Simulation summary

SnTaV₂ (Cmcm, orthorhombic), -2.25% equibiaxial strain in (001), other strain components zero
functional: r2SCAN
remark: without LO-TO splitting
highest phonon wavenumber at q = 0 (without LO–TO splitting): 316 cm⁻¹

Ru₄VZr₃ (Im3̄m, cubic)
functional: r2SCAN
cell volume per atom: 16 A^3/atom

ZrTi₄N₄ (I4/m, tetragonal), -4.5% equibiaxial strain in (001), other strain components zero
functional: MACE-MPA-0 (machine-learned potential)
energy difference ΔE with respect to the unstrained lattice: 93.90 meV per atom
average in-plane normal stress (+ tensile, − compressive): -33.63 GPa

Cu2PbGeCl6 (R-3)
functional: GW (G₀W₀@HSE06)
computed smallest direct gap: 3.373 eV

PbZnP₂ (I4̄2d, tetragonal), (001) biaxial strain, ε = +2%
functional: LDA
computed band gap Eg: 0.0 eV

vanadium(IV) telluride (VTe₂) (P3̄m1, trigonal)
functional: r2SCAN+SOC
remark: doubtful: the cells may be in different spin or electronic states, so their differences needn't come from the stated change
density of states within about 0.2 eV of the Fermi energy: 0.750 states/eV per atom
maximum atom-resolved spin moment: 1.665 μ_B

In₂CaS₃O (Cm, monoclinic)
functional: SevenNet-l3i5 (machine-learned potential)
E_form: -1.2 eV atom⁻¹

Ni₂LaMgSb₂ (P3̄m1, trigonal)
functional: HSE06
cell volume per atom: 20 A^3/atom

Al₄In₂P₃Sb₃ (P3m1, trigonal), (112̄0) biaxial strain, ε = -1%
functional: PBEsol
lowest optical-branch frequency at the BZ center (negative for an imaginary mode): 24.86 cm⁻¹

La₄S₂TeSeH₄ (C2/m, monoclinic)
functional: mBEEF
hole eff. mass (directional harmonic avg.): 0.783 m_e
energy relative to the composition-weighted average of La₂SSeH₂ and La₂STeH₂ in their P3̄m1 forms: 10.15 meV per atom

AlGaAsSb (Pmm2, orthorhombic), (001) biaxial strain, ε = -0.5%
functional: r2SCAN
cell parameter a: 4.164 angstrom
b: 4.169 angstrom
lattice parameter c: 5.942 angstrom
crystal density: 4.724 g cm⁻³
mean nearest-neighbour (NN) spacing: 2.524 angstrom
shortest Ga–X distance (X in the first shell): 2.504 angstrom

cobalt phosphosulphide (CoPS) (Pmn2₁, orthorhombic)
functional: PBEsol
remark: without LO-TO splitting
highest phonon wavenumber at q = 0 (without LO–TO splitting): 463 cm⁻¹